{"formula": "FeCrTa2", "sg": "P4/mmm, No. 123", "xc": "DFT-PBEsol", "electronic density of states near the Fermi level (within about 0.4 eV) [states/eV per atom]": 0.727, "spin polarization around the Fermi energy [%]": 12.39, "maximum local spin moment [Bohr magnetons]": 0.398, "total energy with respect to the Fm-3m-ordered phase [meV per atom]": 3.933}
{"formula": "Ni5Pt7", "sg": "Pmm2, No. 25", "case": "biaxial ε∥ = -1%, (010) plane", "xc": "hybrid DFT (HSE06)", "electronic density of states near the Fermi level (within about 0.4 eV) [states/eV per atom]": 0.354, "spin polarization around the Fermi energy [%]": -10.88, "maximum local spin moment [Bohr magnetons]": 1.321}